When Hf1 Na2 S3 Se1 Zn1 (Cm, no. 8) is calculated with r2SCAN, the ε(0) is 7.2.
We ran PBEsol on Bi1 O2 Se1 Y1 (I4mm, no. 107) and found that its ε(0) is 40.6.
We ran r2SCAN on AgCd2GaSe2S2 (Fmm2) (remark: doubtful) and found that its ε(0) is 9.8.
When CuGaSe2 (chalcopyrite, I-42d) is measured, the static permittivity is 11 (300 K, directional average (2 perpendicular + parallel)/3, IR reflectivity). When copper gallium diselenide (I-42m, no. 121) is calculated with PBEsol, the ε(0) is 12.0.
We ran PBEsol on Au1 F6 Rb1 (R-3m, no. 166) and found that its ε(0) is 5.6.
We ran r2SCAN on lithium calcium borate (P-1, no. 2) and found that its ε(0) is 7.3.
We ran PBEsol on InVO4 (Cmcm) (+0.8% uniaxial strain along [100]) and found that its ε(0) is 9.4.
When Ag1 Se2 Y1 (C2/m, no. 12) is calculated with r2SCAN, the ε(0) is 13.5.
In the lab, unstrained ZnTa2O6 (Pbcn) shows a static permittivity of 37.6 (ceramic, microwave frequency). We ran r2SCAN on ZnTa2O6 (P42/mnm) (+1.5% uniaxial strain along [001]) and found that its ε(0) is 41.8.
We ran r2SCAN on MgLuAlO4 (Imma) (+2% uniaxial strain along [010]) and found that its ε(0) is 12.8.
We ran r2SCAN on C2 Cs1 O2 (C2/m, no. 12) and found that its ε(0) is 5.8.
When MgCdSi2S6 (R3) is calculated with PBEsol, the ε(0) is 16.5.